compound & symmetry & system & theory & remark & result \\
\hline
trigonal Pt$_2$NiCuAl$_5$ intermetallic & No. 156 & - & PBEsol & - & formation energy -0.5 eV atom⁻¹ \\
monoclinic In$_6$PAs$_4$Sb & No. 6 & neutral In vacancy (next to 2 As and 2 P), relative to the pure elements, supercell of 24 atoms & PBEsol & doubtful: it includes the strain energy of another functional's geometry & formation energy E$_f$ 3.5 eV \\
orthorhombic GeSi$_{11}$ & No. 25 & neutral Si vacancy (site 5 of 7), in the germanium-rich limit, using a cell of 24 atoms & PBEsol & - & formation energy E$_f$ 3.1 eV \\
LaI & P63/mmc & (11-20) surface, 4.0 Å film & PBEsol & doubtful: the cell's symmetry or starting geometry may have kept it from a lower structure & WF 2.6 eV \\
GeSi2C2Sn & I-4m2 & As substituting for Sn, 1 in 5 & r2SCAN & - & a 3.488 Å; length of lattice vector c 14.95 Å; mean dopant–neighbour distance over the 4 closest atoms 2.000 Å; atomic volume change ΔΩ/Ω$_0$ -1.862 % \\
Ba2Sr3CdO6 & Pmm2 & - & PBEsol & doubtful: the cell and its end members may not have kept one structure & ΔH$_{mix}$ relative to Sr$_5$CdO$_6$ (Pmmm) and Ba$_5$CdO$_6$ (Pmmm) 13.39 meV atom⁻¹ \\
monoclinic ordered Sn$_{0.5}$Ge$_{0.5}$Bi$_2$Te$_4$ & No. 12 & isolated sheet, 2L & HSE06 & - & CBM depth below vacuum 4.3 eV \\
monoclinic FeCo$_2$Pd$_5$ intermetallic & No. 6 & - & LAK & - & magnetic moment per atom 1.1 μ_B/atom \\
hexagonal molybdenum chromium nitride Mo$_3$CrN$_4$ (11$\bar{2}$0) surface & No. 187 & 4.2-Å-thick slab & LDA & doubtful & average DOS within approximately ±0.2 eV of the Fermi level 0.480 states/eV per atom \\
MnP-type NiSi & Pnma & (001) surface, 5.6 Å film & AM05 & doubtful: it includes the strain energy of another functional's geometry & specific surface energy 2.2 J m-2 \\
hexagonal Li$_2$Pt intermetallic & No. 191 & (11$\bar{2}$0) surface plane, 6.3-Å-thick slab & r2SCAN & - & average DOS within approximately ±0.2 eV of the Fermi level 0.246 states/eV per atom \\
monoclinic ordered Zr$_{0.5}$Ti$_{0.5}$O$_2$ (0 0 1) surface & No. 13 & 10.2-Å-thick slab & PBEsol & - & ionization energy 6.2 eV \\
cubic ordered Ba$_{0.5}$Sr$_{0.5}$ZrO$_3$ & No. 225 & - & r2SCAN & - & density ρ 5.726 g cm⁻³; nearest-neighbor distance averaged over all atoms 2.263 Å; a 8.359 Å; mean nearest-neighbour (NN) distance of zirconium for a coordination number of 6 2.090 Å \\
monoclinic Rb$_2$N$_2$O$_3$S$_3$ & No. 6 & - & HSE06@PBE & - & calculated E$_{gap}$ 2.3 eV \\
rhombohedral AlBN$_2$ & No. 160 & neutral B-on-Al antisite defect, relative to the pure elements, supercell of 28 atoms & PBEsol & - & formation energy E$_f$ -0.2 eV \\
rhombohedral cadmium cobalt oxide CdCoO$_2$ & No. 166 & - & MACE-MPA-0 (machine-learned potential) & - & lowest optical phonon frequency at Γ (imaginary shown as negative) 116.2 cm^-1 \\
L12 YIn$_3$ (1 1 1) surface & - & 5.3-Å-thick slab & r²SCAN+rVV10 & doubtful & average DOS within approximately ±0.2 eV of the Fermi level 0.657 states/eV per atom \\
hexagonal WSTe & No. 186 & isolated sheet, 3L & PBE+D3(BJ) & doubtful & WF 3.1 eV \\
orthorhombic indium aluminum arsenide In$_2$AlAs$_3$ (1 0 0) surface & No. 44 & 6.3-Å-thick slab & LDA & doubtful: it includes the strain energy of another functional's geometry & specific surface energy 0.8 J m-2 \\
monoclinic ordered Sr$_{0.5}$Ca$_{0.5}$Ni$_2$As$_2$ (0 1 0) surface & No. 12 & 8.2-Å-thick slab & WC & doubtful: it includes the strain energy of another functional's geometry & specific surface energy 1.2 J m-2 \\
orthorhombic ordered Sn$_{0.25}$Ge$_{0.75}$O$_2$ & No. 71 & - & PBEsol & - & calculated E$_{gap}$ 1.1 eV \\
orthorhombic Ag$_5$AuIn$_2$ intermetallic & No. 21 & - & PET-OMat-S (machine-learned potential) & - & transverse elastic wave velocity in the polycrystal 1.182 km/s; Debye temperature Θ$_D$ from the average sound velocity 149.5 K \\
hexagonal beryllium titanium boride BeTiB (11$\bar{2}$0) surface & No. 187 & 8.2-Å-thick slab & PBE & - & nearest-neighbor distance averaged over all atoms 2.012 Å; slab thickness d between the centres of the outermost atoms 6.711 Å; shortest nearest-neighbor distance 1.814 Å \\
tetragonal ordered Hf$_{0.5}$Zr$_{0.25}$Ti$_{0.25}$O$_2$ & No. 82 & - & PET-MAD-S 1.6+D3(BJ) (machine-learned potential) & - & volume 11 A^3/atom \\
cubic perovskite CsSrCl$_3$ & - & - & PET-OMAD-S (machine-learned potential) & - & volume 35 A^3/atom \\
trigonal NiCuIn intermetallic & No. 156 & (11$\bar{2}$0) surface plane, 8.4-Å-thick slab & PBE & - & nearest-neighbor distance averaged over all atoms 2.589 Å; slab thickness d between the centres of the outermost atoms 6.702 Å; shortest nearest-neighbor distance 2.552 Å \\
monoclinic In$_2$SiGeO$_7$ & No. 8 & - & HSE06 & - & calculated E$_{gap}$ 4.5 eV \\
monoclinic LiSbSe$_2$ (0 1 0) surface & No. 8 & 5.6-Å-thick slab & LDA & - & specific surface energy 0.3 J m-2 \\
tetragonal ordered Ga$_{0.8}$Al$_{0.2}$P$_{0.4}$As$_{0.6}$ & No. 119 & - & r2SCAN & - & volume 22 A^3/atom \\
orthorhombic tungsten molybdenum silicide W$_2$MoSi$_6$ (0 0 1) surface & No. 21 & 19.9-Å-thick slab & PBE & - & specific surface energy 2.0 J m-2 \\
rhombohedral WSSe & No. 160 & isolated sheet, 2L & PBE & doubtful & CBM depth below vacuum 4.6 eV \\
tetragonal CaSc$_2$CO$_2$ & No. 139 & - & SevenNet-0 (machine-learned potential) & - & bulk modulus B 116 GPa \\